KP2BiSe6 in P21, neutral Se-on-Bi antisite, 40-atom cell, from the pure elements / MS1 (remark: doubtful: it includes the strain energy of another functional's geometry) / defect formation enthalpy ΔH_f: 2.16 eV
Cu3Sr2Se2O2 in No. 139, neutral selenium vacancy defect (Vac_Se), 36-atom cell, from the pure elements / hybrid DFT (HSE06) (remark: doubtful: it includes the strain energy of another functional's geometry) / defect formation enthalpy ΔH_f: 2.92 eV
Al2Ga2Mg in No. 139, neutral aluminum antisite on the magnesium site (Al_Mg), 45-atom cell, from the pure elements / PET-OMat-S (machine-learned potential) / defect formation enthalpy ΔH_f: 0.79 eV
Ga2Cu2NiPdZr2 in No. 115, neutral nickel vacancy defect (Vac_Ni), 32-atom cell, from the pure elements / DFT (PBEsol) / defect formation enthalpy ΔH_f: 1.14 eV
Sc6As3SeS2 in No. 12, neutral scandium vacancy defect (Vac_Sc) (next to 3 As, 2 S and 1 Se), 36-atom cell, from the pure elements / r2SCAN+SOC (remark: doubtful: it includes the strain energy of another functional's geometry) / defect formation enthalpy ΔH_f: 2.29 eV
TiHf2NbC4 in P2/m, neutral Hf vacancy (site 2 of 2), 32-atom cell, from the pure elements / MACE-MPA-0 (machine-learned potential) / defect formation enthalpy ΔH_f: 6.90 eV
Mo3Nb2Ta in No. 51, neutral tantalum antisite on the molybdenum site (Ta_Mo) (site 2 of 3), 24-atom cell, from the pure elements / r2SCAN+SOC (remark: doubtful: it includes the strain energy of another functional's geometry) / defect formation enthalpy ΔH_f: 0.06 eV
MnLiCs2H6 in No. 147, neutral helium in an interstitial position (He_i), 30-atom cell, from the pure elements / LAK (remark: doubtful: it includes the strain energy of another functional's geometry) / defect formation enthalpy ΔH_f: 0.40 eV
Cd2RaP2 in No. 139, neutral phosphorus vacancy defect (Vac_P), 25-atom cell, from the pure elements / DFT (PBEsol) (remark: doubtful) / defect formation enthalpy ΔH_f: 1.48 eV
Zr3WC4 in R-3m, neutral W vacancy, 32-atom cell, from the pure elements / vdW-DF2 (remark: doubtful: it includes the strain energy of another functional's geometry) / defect formation enthalpy ΔH_f: 3.08 eV
SrCuGaSi2 in I-4m2, neutral C interstitial, 25-atom cell, from the pure elements / DFT (PBEsol) / defect formation enthalpy ΔH_f: 2.24 eV
Ga4Zn2Ta in No. 139, neutral tantalum vacancy defect (Vac_Ta), 28-atom cell, from the pure elements / DFT (r2SCAN) (remark: doubtful) / defect formation enthalpy ΔH_f: 0.82 eV
WZnF6 in No. 148, neutral zinc vacancy defect (Vac_Zn), 32-atom cell, from the pure elements / PET-OMAD-S (machine-learned potential) / defect formation enthalpy ΔH_f: -1.40 eV
NbVO4 in No. 15, neutral vanadium vacancy defect (Va_V), 24-atom cell, from the pure elements / hybrid DFT (HSE06) / defect formation enthalpy ΔH_f: 5.97 eV
W2Ir9Pt in P4/mmm, neutral Ir vacancy (site 3 of 4), 48-atom cell, from the pure elements / DFT (PBEsol) / defect formation enthalpy ΔH_f: 3.03 eV
SnGe13 in No. 8, neutral germanium vacancy defect (Vac_Ge) (site 3 of 13), 42-atom cell, Ge-rich / PET-OMat-S (machine-learned potential) / defect formation enthalpy ΔH_f: 2.27 eV
half-Heusler PdTiGe, neutral palladium vacancy defect (Vac_Pd), 48-atom cell, from the pure elements / MACE-MPA-0 (machine-learned potential) / defect formation enthalpy ΔH_f: 1.56 eV
Ga2PdY in No. 63, neutral palladium vacancy defect (Vac_Pd), 32-atom cell, from the pure elements / DFT (PBEsol) / defect formation enthalpy ΔH_f: 2.61 eV
ZnNi9Fe2 in No. 123, neutral nickel vacancy defect (Vac_Ni) (site 4 of 4), 48-atom cell, from the pure elements / DFT (PBEsol) / defect formation enthalpy ΔH_f: 1.75 eV
NbKO3 in No. 38, neutral fluorine in an interstitial position (F_i), 30-atom cell, from the pure elements / DFT (PBEsol) / defect formation enthalpy ΔH_f: 0.64 eV
Nb2ScBa3O9 in No. 164, neutral barium vacancy defect (Vac_Ba) (site 2 of 2), 45-atom cell, from the pure elements / PET-OMat-S (machine-learned potential) / defect formation enthalpy ΔH_f: 2.69 eV
PtNiAl2 in I-4m2, neutral Ni vacancy, 36-atom cell, from the pure elements / OFR2 (remark: doubtful: it includes the strain energy of another functional's geometry) / defect formation enthalpy ΔH_f: 1.20 eV
RuKTeO6 in No. 149, neutral oxygen vacancy defect (Vac_O), 27-atom cell, from the pure elements / hybrid DFT (HSE06) (remark: not the ground state; doubtful: it includes the strain energy of another functional's geometry) / defect formation enthalpy ΔH_f: 2.06 eV
Ga3RuMg2 in No. 166, neutral gallium antisite on the ruthenium site (Ga_Ru), 24-atom cell, from the pure elements / DFT (r2SCAN) / defect formation enthalpy ΔH_f: 2.12 eV